GFN1-xTB (tight binding) predicts that tetragonal Al3GaP2As2 (space group I4/mmm) has a VRH shear modulus G of 38.53 GPa, an isotropic Young's modulus in the Voigt–Reuss–Hill (VRH) scheme of 100.4 GPa, a mixing energy relative to Al2PAs and Ga2PAs in the P4/mmm structure of -31.48 meV/atom, a Poisson's ratio (Voigt–Reuss–Hill average) of 0.303, a longitudinal sound velocity vl (polycrystalline) of 5.580 km s⁻¹ and a vt (polycrystal) of 2.968 km s⁻¹.